Computed values

Si vacancy near the interface of a HfO2/SiO2 stack on Si(001), d = 7.2 Å into Si, interface 1, upper Si (001)/SiO2, 4 Si neighbours bonded to the site, EF = VBM(Si), referenced to Si / HISS (remark: one site in one model; a nearby site is lower; a lower state of another sort isn't counted; not checked against measurements) / formation energy (charge +2) 4.25 eV / formation energy (charge +1) 4.22 eV / formation energy (charge 0) 4.77 eV
layer-doped t-ZrO2 (P42/nmc, Ce cation fraction 12.5%, adjacent cation planes parallel to the polar phase's bc plane filled in succession), no applied stress or strain, modeled with a Zr28Ce4O64 cell / PBEsol (remark: not checked against measurements) / mean optical permittivity 5.89
GaN, Cd_{Ga}-Cd_{Ga} complex, most stable geometry for each charge state / HSE06 (remark: the spin is unsure; not checked against measurements) / relaxation volume (charge +1, Fermi level at the valence band top) 17.5 Å³ / relaxation volume (charge +1, Fermi level at the conduction band bottom) 23.6 Å³ / slope of the formation energy with tensile biaxial strain in the (001) plane (charge +1, Fermi level at the valence band top) -348 meV/% / slope of the formation energy with tensile strain under uniaxial stress along [100] (charge +1, Fermi level at the valence band top, minimum over orientations) -154 meV/% / slope of the formation energy with tensile strain under uniaxial stress along [100] (charge +1, Fermi level at the valence band top, maximum over orientations) -68 meV/%
Ru (P63/mmc, No. 194), F-S pair, with F off-centre on a vacant Ru site and S on the Ru site,, 96-site supercell, pair separation 2.59 Å, lattice-site separation 2.71 Å, no common host neighbors, F coordinated by 3 Ru / RPBE on rescaled r2SCAN geometries (remark: the same calculation in r2SCAN missed its lab check on indium's pairs in Cu and Ag; may include binding to the vacancy beside F; the interaction reaches far, so further shells and periodic images may matter) / binding energy (positive if they attract) 1.013 eV
(100)-oriented Si0.5Ge0.5 with a 2×1 surface whose dimer atoms each carry one H, etch step (*Ge)2(*SiH)Ge• + F2(g) → (*Ge)2(*SiH)GeF + F(g) (the dangling bond taking F from F2), periodic slab with a lateral area of 1.22 nm² / RPBE//r2SCAN+rVV10 (remark: not checked against measurements; one random arrangement of the alloy; other bonds change too) / reaction energy (from the separated reactants to the separated products) -2.74 eV / reaction energy (from the separated reactants to the adsorbed products, before desorption) -6.19 eV / desorption energy of the gaseous product 3.45 eV
reaction Ir(cod)(Cp)* → Ir(cyclo[CCH2CH2CHCHCH2CH2CH])(Cp)* + H* on Ir(211) precovered with 1.6 (Cp) per nm², 1.82 nm² cell, cod: 1,5-cyclooctadiene / RPBE//rev-vdW-DF2 (remark: the barrier may be far too high, as the path may not begin at the reactant's lowest pose; any barrier to entering the layer is left out) / energy of the transition state relative to the gas-phase reactant 1.03 eV
a-ZrF4, reaction Zr* + F* + SiI4(g) → ZrI* + SiFI3(g) at a top Zr atom (originally bonded to 6 F), lateral cell area of 1.39 nm² / HSE06-D3(BJ)//r2SCAN+rVV10 (remark: not checked against measurements; one site of one small amorphous model) / reaction energy of the ligand's uptake -0.14 eV
the gas-phase protolysis Hf(N(CH3)2)3Cp + N2H4 → Hf(N(CH3)2)3(NH2NH) + CpH / PBE0-D3(BJ)//ωB97X-D3(BJ) (remark: the same calculation in ωB97M-V missed its lab check on activation energies) / activation enthalpy at 298 K (from separated reactants, singlet path) 68.2 kJ/mol
Si dangling bond (backed by two O and one Si) with added O near the interface of SiO2 on Si0.75Ge0.25(110) strained to Si, 1.4 Å from interface 1 on the amorphous SiO2 side / r2SCAN (remark: one site in one model; the site was built around H, so may be tight; a lower structure may be missing; the passivant also bonds to other atoms; not checked against measurements) / passivation reaction energy (negative if exothermic) exchanging atoms with O2 molecules (Fermi level at mid-gap of Si0.75Ge0.25) -5.07 eV / passivation reaction energy (negative if exothermic) from H2O, releasing H2 (Fermi level at mid-gap of Si0.75Ge0.25) -2.59 eV
amorphous Ga-Zn-O with Ga:Zn = 1:1, Ga atom (neighbours O at 1.80, 1.87 and 1.94 Å; H at 1.61 Å; nearest metal Ga at 3.19 Å; 1.61 Å from the defect) at an O vacancy holding two H (charge +2; as one H on metal and a hydroxyl; the missing O was bonded to 2 Ga and 1 Zn; nearest metals Ga at 1.8 Å, Zn at 2.2 Å, Ga at 2.9 Å, Zn at 3.1 Å and Ga at 3.2 Å) / r2SCAN (remark: not checked against measurements; a learned potential made the glass; without the cell's charged background, about 0.2 eV higher per unit of positive charge; with the core hole its sign may differ) / initial-state Ga 1s binding-energy shift (relative to its element's mean in the defect-free film) 0.66 eV / initial-state Ga 1s binding-energy shift (relative to the same atom without the defect) 0.45 eV
amorphous In-Zn-O with In:Zn = 5:1, O atom (neighbours In at 2.11 Å (which has 5 O), In at 2.13 Å (6 O), In at 2.30 Å (5 O), In at 2.38 Å (6 O); 1.7 Å from the defect) at an O vacancy (charge +2; the missing O was bonded to 3 In; nearest metals In at 2.0 Å, In at 2.3 Å, In at 2.7 Å, In at 3.2 Å and In at 3.3 Å) / LAK with a full core hole on r2SCAN geometries (remark: such values missed their lab check; a learned potential made the glass) / shift of the onset of the O K-edge absorption (relative to the same atom without the defect) 0.07 eV / shift of the centroid of the O K-edge absorption (relative to the same atom without the defect) -0.79 eV
amorphous Si3N4 with 4.3 F and 4.3 NH per nm², surface Si atom (bonded to 4 N, and to O of the adsorbate; 1.5 Å below the adsorbate-free surface's top heavy atom) beside reacted acetic acid (split into C2H3O2 (on Si) and H (on N)), coverage 0.86 per nm² / PBEsol ΔSCF on r2SCAN+rVV10 geometries (remark: its lab check passed, but had no case like this; one small patch, and a learned potential made the glass; the surface is metastable, as it has a lower form; other products may be lower) / core-level Si 2p3/2 binding energy (from the vacuum level of the adsorbate-free surface, calibrated to one measured line) 107.23 eV / core-level Si 2p3/2 binding-energy shift (relative to the substrate's own line) 0.37 eV
gas-phase oxidative addition of HBr to RhCl(CO) to form RhHBrCl(CO) / transition-state theory with Eckart tunneling on CCSD(T)//ωB97X-D3(BJ) (remark: the same calculation in ωB97M-V missed its lab check on rates; needs a change of spin, so may be far slower; may be far slower at low pressure; a path in another spin may be far faster; its basis overbinds saddles with such heavy atoms, so the barrier is probably too low) / log10 of the rate constant in cm³ molecule⁻¹ s⁻¹ (100 °C, triplet path, high-pressure limit) -12.4 / log10 of the rate constant in cm³ molecule⁻¹ s⁻¹ (200 °C, triplet path, high-pressure limit) -12.2 / log10 of the rate constant in cm³ molecule⁻¹ s⁻¹ (300 °C, triplet path, high-pressure limit) -12.1 / log10 of the rate constant in cm³ molecule⁻¹ s⁻¹ (400 °C, triplet path, high-pressure limit) -12.0
reaction Ir(C5H5)(cod) + CH3OH → Ir(CH3O)(cod) + C5H6 in the gas phase, cod: 1,5-cyclooctadiene / PBE0-D3(BJ)//ωB97X-D3(BJ) (remark: the same calculation in ωB97M-V missed its lab check on transition metals' reaction enthalpies) / reaction enthalpy at 298 K 186.5 kJ/mol
SiO2(101) (α-cristobalite, 4.9 single silanols/nm²), band of the O-H stretch of OH bonded to Hf (one mode per cell) at the reacting site after the step O-HfI3* + H2O → O-HfI2(OH)* + HI (earlier: HfI4 binds at O-H and loses I as HI), lateral cell size 1.6 nm² / rev-vdW-DF2 (remark: the product may have lower forms) / mean length of the stretching bonds 0.972 Å
Al2Pt (Fm-3m, No. 225), Sc diffusion via vacancies, occupying the Al lattice site, associated with a missing Al atom / optB86b-vdW on r2SCAN geometries (remark: the same calculation in r2SCAN missed its lab check) / activation energy of diffusion at a fixed vacancy concentration 0.75 eV
Si(111), with one OH on each top Si atom, ordered monolayer of the silanetriol C18H40O3Si (O-H* + R-Si(OH)3 → O-Si(OH)2R* + H2O, R = octadecyl), grafting density 3.13 molecules/nm², 2 per simulation cell / rev-vdW-DF2 (remark: the silanes aren't cross-linked) / number of gauche bonds in the tails 0 per cell / mean number of bonds to the surface 1 per molecule / mean bond length from the molecule's Si to the surface's O 1.64 Å
hydroxylated m-HfO2(001) slab with 7.6 bridge-bonded OH per nm² of surface, N atom (bonded to 3 H, and to Hf of the surface; donating an H bond to O) of intact adsorbed NH3, 0.95 nm⁻² coverage / r2SCAN ΔSCF on r2SCAN+rVV10 geometries (remark: its lab check passed, but had no case like this) / core-level N 1s binding energy (from the vacuum level of the adsorbate-free surface, calibrated to one measured line) 405.26 eV
an N dangling bond (backed by three Ga) with added F near the interface of Al2O3 on GaN(0001), 1.3 Å into the GaN from interface 2, the N face, (000-1), of GaN against Al2O3 / TASK (remark: one site in one model; a lower structure may be missing; the passivant doesn't stay bonded at the defect; the defect moves or rebonds away from this site; the same calculation in HSE06 missed its lab check) / transition level above valence band of GaN (0/-1) 0.45 eV
amorphous In-Ga-O with In:Ga = 1:1, Ga atom (neighbours O at 1.82, 1.83 and 1.84 Å; H at 1.64 Å; nearest metal In at 2.97 Å; 1.64 Å from the defect) at an O vacancy holding one H (charge -1; as H on metal; the missing O was bonded to 1 In and 3 Ga; nearest metals In at 1.5 Å, Ga at 1.7 Å, Ga at 2.1 Å, Ga at 2.7 Å and Ga at 3.0 Å) / r2SCAN ΔSCF (remark: not checked against measurements; a learned potential made the glass; metals trap two of the electrons, and in HSE06 such forms are almost never as stable as charge +1; includes a lasting rearrangement of the glass; without the cell's charged background, about 0.2 eV higher per unit of positive charge) / core-level Ga 2p binding-energy shift (relative to its element's mean in the defect-free film) -0.16 eV
amorphous In-Zn-O with In:Zn = 1:5, O atom (bonded to 4 Zn; 3.07 Å from the defect) at interstitial H (charge -1; as a hydroxyl; nearest metals Zn at 2.4 Å, Zn at 2.5 Å, Zn at 2.7 Å, Zn at 2.8 Å and In at 2.8 Å) / HSE06 on r2SCAN geometries (remark: such values missed their lab check; a learned potential made the glass; it may ionize in a larger cell; metals trap two of the electrons, and in HSE06 such forms are almost never as stable as charge +1; includes a lasting rearrangement of the glass) / quadrupole coupling C_Q of ¹⁷O -2.67 MHz
HfB2 (P6/mmm), K on Hf's site, rich limits set by the pure elements or spontaneous vacancies, ignoring other compounds / RPBE on r2SCAN geometries (remark: not checked against measurements; may not be converged with the cell's size) / solution energy (Hf-rich, K from bulk K) 7.25 eV / solution energy (B-rich, K from bulk K) 4.31 eV
amorphous In-Ga-Zn-O (In:Ga:Zn = 1:1:2), O atom (neighbours Ga at 1.92 Å (which has 4 O), Zn at 1.97 Å (4 O), Zn at 1.99 Å (4 O), Zn at 2.05 Å (4 O); 2.48 Å from the defect) at an O vacancy (charge +2; the missing O was bonded to 1 In and 3 Zn; nearest metals Zn at 2.0 Å, Zn at 2.0 Å, Zn at 2.3 Å, In at 2.4 Å and In at 3.3 Å), 1 eV line broadening, absolute energy scale set by the measured peak of ZnO / r2SCAN with a full core hole (remark: such values missed their lab check; a learned potential made the glass; includes a lasting rearrangement of the glass) / onset of the O K-edge absorption (where the cross-section reaches 0.25 Mb) 532.53 eV / centroid of the O K-edge absorption (over 528 to 548 eV) 538.49 eV / peak energy of the O K-edge absorption (1st of 3 peaks) 534.6 eV / peak energy of the O K-edge absorption (2nd of 3 peaks) 537.8 eV / peak energy of the O K-edge absorption (3rd of 3 peaks) 544.3 eV
Si2N2O, Si primary knock-on atom (PKA), sinoite structure (c < b < a), 3 N and 1 O neighbours, 200-atom cell, 0 K, knock-on about 3° from [010], 31° from a bonded-neighbour direction, line of flight 0.9 Å from the N atom 1.5 Å ahead, one 51.4 eV recoil event / PBEsol on r2SCAN geometries (remark: not checked against measurements) / potential energy over the perfect crystal's (at the trajectory's highest frame) 36.22 eV